Simulation summary

| Crystal | Functional | Remark | Activation barrier for atomic exchange between the adatom and the surface layer [eV] |
|---|---|---|---|
| lone ruthenium adatom on a pseudomorphic Zn monolayer film on Cu(111) | RPBE | not checked against measurements; the adatom is only metastable, as it can enter the surface; the adatom is metastable, as it's lower once it enters or rearranges the surface; functionals disagree on its spin; the added element's arrangement is assumed | 0.896 |